Computed values

Task: estimate the r2SCAN result for ordered In0.75Al1.25O3 in Ia-3d.
Answer: mass density 5.38 g cm⁻³, ΔE vs. competing phases 48 meV atom⁻¹ and atomisation energy per atom 5.68 eV atom⁻¹

Q: What does r2SCAN give for Cu9SrZn2 in I4_1/amd?
A: The average interband ε_2 from 800 to 2500 nm is 51.6, the average 700–1350 nm optical absorption per particle volume for a small spherical nanoparticle in water is 1.7 μm² per μm³ and the average 400–700 nm optical absorption per particle volume for a small spherical nanoparticle in water is 23.7 μm² per μm³.

Task: estimate the r2SCAN+rVV10 result for NdW6S8 in R-3.
Answer: largest principal value of the plasma frequency tensor 2.35 eV and plasma frequency anisotropy (ω_p,max − ω_p,min) 1.27 eV

Task: estimate the strained cells' stresses (r2SCAN+rVV10) result for Pd3Se8Ta2 in Pbam (temperature: 600, carriers: electrons, doping: 19).
Answer: longitudinal elastic modulus (AMSET input) 62 GPa

Q: What does r2SCAN give for a (20-23)-oriented GaN3Ti4 surface in P6_3/mmc?
A: The E_surf is 2.13 J m-2.

Q: What does HSE06 give for CaO9Zr4 in C2/m?
A: The calculated smallest valence-to-conduction band separation at the same k-point is 3.46 eV and the calculated E_g (with SOC) is 3.46 eV.

Q: What does r2SCAN+rVV10 give for CaMgF4 in C2/c?
A: The formation enthalpy is -4.06 eV atom⁻¹.

Q: What does r2SCAN give for ZnZr2 in I4/mmm?
A: The volume is 20.4 Å³/atom.

Task: estimate the r2SCAN result for Ba5LiNb4O15 in R-3m.
Answer: transparency bandwidth above the lowest plasmon energy 0.08 eV, hyperbolic bandwidth 0.39 eV, metric chroma (C*) 6, color coordinate L* 41, a* -1 and b* component in CIE L*a*b* color space -6

Task: estimate the r2SCAN result for KP5 in Pnma.
Answer: formation enthalpy -0.28 eV atom⁻¹

Task: estimate the r2SCAN+U result for FeMgO8P2Sr in P-1.
Answer: net magnetization 0.00 Bohr magnetons per atom

Q: What does r2SCAN give for Ga2O7Si2 in C2/c?
A: The mass density is 4.21 g cm⁻³, the ΔE vs. competing phases is 27 meV atom⁻¹ and the atomisation energy per atom is 5.74 eV atom⁻¹.

Q: What does r2SCAN give for As4Si3 in P-43m?
A: The volume is 21.6 Å³/atom.

Q: What does r2SCAN give for As4Fe3Ni in Pm?
A: The net magnetization is 0.23 Bohr magnetons per atom.

Measurements on Cu2GeS3 (Cc) find a thermal conductivity of 1.2 W/(m K) (polycrystal, 298 K).
Q: What does Boltzmann equation in PET-MAD, on a structure that the potential relaxed and DFT didn't give for Cu2GeS3 in Cc (temperature: 300)?
A: The MLIP-BTE ⟨κ_lat⟩ at room temperature is 5.29 W/(m K), the largest eigenvalue of the κ_l tensor at room temperature (MLIP + BTE) is 5.98 W/(m K), the lowest directional lattice thermal conductivity at room temperature from the Boltzmann transport equation with a machine-learning interatomic potential is 4.40 W/(m K), the MLIP-based Boltzmann-transport lattice thermal conductivity anisotropy (highest/lowest direction) at room temperature is 1.36, the average isotopically pure lattice thermal conductivity at room temperature (BTE, machine-learning potential) is 5.33 W/(m K) and the average phonon linewidth-to-frequency ratio at room temperature from the Boltzmann transport equation with a machine-learned interatomic potential is 3.64 %.

Q: What does r2SCAN give for As4SeTh5 in Immm?
A: The electrical resistivity due to phonon scattering at room temperature in the direction of highest conductivity, calculated with r²SCAN is 18.27 uOhm cm, the resistivity anisotropy ρ_max/ρ_min (r2SCAN) is 1.09, the r2SCAN electron-phonon resistivity at 77 K in the Ziman approximation is 3.88 uOhm cm, the phonon-limited temperature coefficient of resistivity α (r2SCAN, 300 K) is 0.347 % per K, the Drude relaxation time at room temperature (r2SCAN) is 10.1 fs and the r2SCAN plasma frequency is 5.01 eV.

Task: estimate the r2SCAN+U result for LiNiVO4 (lithium nickel vanadate) in Imma (remark: without scattering by spins).
Answer: κ_ph,a (300 K, r2SCAN+U BTE) 10.54 W/(m K), b-axis κ_L at room temperature from the phonon BTE with r2SCAN+U 7.22 W/(m K), c-axis lattice thermal conductivity at room temperature from the Boltzmann transport equation with r2SCAN+U 8.88 W/(m K), maximum directional κ_L at room temperature from the r2SCAN+U phonon Boltzmann transport equation 10.54 W/(m K) and average κ_L at room temperature without isotope scattering (r2SCAN+U, phonon BTE) 8.96 W/(m K)

Task: estimate the r2SCAN+rVV10 result for a (11-28)-oriented BBa3BiO3 surface in P6_3/mmc.
Answer: ionization potential 2.85 eV

Q: What does Ziman's formula (on r2SCAN's electron-phonon coupling, with PBEsol's spin-orbit correction) give for BiCZr3 in Cmcm?
A: The phonon-limited TCR at room temperature (r2SCAN, including any SOC correction) is 0.378 % per K.

Q: What does r2SCAN+rVV10 give for BeCdTe2 in P-4m2?
A: The volume is 28.1 Å³/atom.

Q: What does r2SCAN give for N5Ti4 in I4/m?
A: The ρ_ph(300 K) along the best-conducting direction (r2SCAN, SOC-corrected where applicable) is 63.34 uOhm cm.

Task: estimate the phonons alone in r2SCAN, at 300 K result for TiV2GaC2 in P63/mmc.
Answer: conduction-electron mean free path at room temperature calculated with r2SCAN plus any correction for spin-orbit interaction 8.2 nm and phonon-limited electrical resistivity at room temperature (r2SCAN, including any spin-orbit correction) 22.94 uOhm cm

Q: What does PBEsol give for a (221)-oriented B2 PtSc surface in Pm-3m?
A: The E_surf is 1.51 J m-2.

Task: estimate the r2SCAN result for a (001)-oriented AsGe2Mg2P3 surface in C2.
Answer: E_surf 0.87 J m-2

Q: What does the Boltzmann equation for a metal (on r2SCAN's electron-phonon coupling, with PBEsol's spin-orbit correction) give for IrMo5V6 in Immm?
A: The conduction-electron mean free path at room temperature calculated with r2SCAN plus any correction for spin-orbit interaction is 10.6 nm, the phonon-limited electrical resistivity at room temperature (r2SCAN, including any spin-orbit correction) is 9.95 uOhm cm, the line resistivity at 8 nm linewidth and 300 K (square cross-section, r2SCAN with any spin-orbit coupling correction) is 19.1 uOhm cm, the Drude relaxation time at room temperature is 15.7 fs, the ρ_max/ρ_min over directions (r2SCAN, SOC-corrected where applicable) is 1.24 and the ρ_ph(300 K) along the best-conducting direction (r2SCAN, SOC-corrected where applicable) is 8.87 uOhm cm.

Q: What does Boltzmann equation in r2SCAN give for ZnSiP2 (zinc silicon diphosphide) in P-4m2 (temperature: 300)?
A: The κ_l,avg at room temperature (r²SCAN) is 39.2 W/(m K), the minimum principal component of κ_ph(300 K) from the BTE at the r²SCAN level is 26.67 W/(m K), the κ_L,max/κ_L,min at room temperature (r2SCAN, BTE) is 1.71, the r2SCAN BTE mode-averaged phonon linewidth normalized by frequency at room temperature is 0.66 % and the Wigner coherence term as a fraction of the total lattice thermal conductivity at room temperature (r2SCAN, Boltzmann transport) is 0.14 %.

Q: What does phonons alone in r2SCAN, at 300 K give for N4ScTi5 in C2/m?
A: The conduction-electron mean free path at room temperature calculated with r2SCAN plus any correction for spin-orbit interaction is 4.8 nm and the phonon-limited electrical resistivity at room temperature (r2SCAN, including any spin-orbit correction) is 39.90 uOhm cm.

Task: estimate the HSE06+D3 result for CdCu2S3SeSn in Cm.
Answer: formation enthalpy -0.50 eV atom⁻¹

Task: estimate the r2SCAN result for Ti4AgIn in P4/mmm (remark: the magnetic order is undecided).
Answer: net magnetization 0.01 Bohr magnetons per atom

Task: estimate the r2SCAN+rVV10 result for Ag4BaTe3 in P4/mmm.
Answer: K_0 49 GPa

Task: estimate the r2SCAN+U result for Au11O26V6 in P-1.
Answer: formation enthalpy -1.09 eV atom⁻¹

Task: estimate the r2SCAN result for Na6P4W in P6_3mc.
Answer: net magnetization 0.00 Bohr magnetons per atom